When RuO4 adsorbed on bare Al(111) (coverage 0.91 per nm², intact) is calculated with vdW-DF2 (remark: the slab relaxes otherwise than in r2SCAN+rVV10; at best metastable, as a reacted form is lower in r2SCAN+rVV10), the shortest bond from adsorbate O to surface Al is 1.73 Å.